{"compound": "ruthenium metal (Ru)", "space_group": "P63/mmc", "system": "Ir substituting for Ru at the unstable stacking fault for 1/3[1-100] slip on (0001)", "method": "RPBE on r²SCAN geometries", "remark": "not checked against measurements; the reference site may not be converged", "E_seg at the site nearest the fault plane, negative for binding [eV]": -0.065}
{"compound": "wolfram (W)", "space_group": "Im-3m", "system": "Al substituting for W at the unstable stacking fault for 1/2[11-1] slip on (112)", "method": "PBEsol on r²SCAN geometries", "remark": "not checked against measurements", "E_seg at the site nearest the fault plane, negative for binding [eV]": -0.611}
{"compound": "indium(III) arsenide (InAs)", "space_group": "F-43m", "system": "substitutional Se on the As site at the (111) intrinsic stacking fault, in the q = +1 charge state", "method": "PBEsol on rescaled r²SCAN geometries (VASP)", "remark": "not checked against measurements; uncertain by about 0.005 eV from the potential step across the fault", "dopant segregation energy at the site closest to the fault plane, taken from the side of the polar fault with the lower dopant energy, negative values meaning segregation is favored [eV]": 0.000, "dopant segregation energy at the most favorable site near the fault, taken from the side of the polar fault with the lower dopant energy, negative values meaning segregation is favored [eV]": -0.007}
{"compound": "AlAs", "space_group": "F-43m", "system": "Sn on Al's site at the intrinsic stacking fault on (111), charge +1", "method": "HSE06 on r²SCAN geometries", "remark": "not checked against measurements", "dopant segregation energy at the site closest to the fault plane, taken from the side of the polar fault with the lower dopant energy, negative values meaning segregation is favored [eV]": 0.024, "dopant segregation energy at the most favorable site near the fault, taken from the side of the polar fault with the lower dopant energy, negative values meaning segregation is favored [eV]": 0.014}